DFT results

HSE06 hybrid DFT run on h-BN, vacancy on the N sublattice neighboring the H interstitial (V_N–H_i), at the measured lattice, charge -1, spin 1/2, about Cs symmetry, nucleus: B with 3 N at 1.42 to 1.46 Å, 2.62 Å from the atom with the most spin, mean of 2 alike finished: e²qQ/h for ¹¹B = 3.60 MHz, η = 0.16, local spin population from Voronoi analysis = 0.018 electrons, PAW-sphere s spin population of the atom = 0.001 electrons, p-projected spin magnetization within the atom's PAW sphere = 0.010 electrons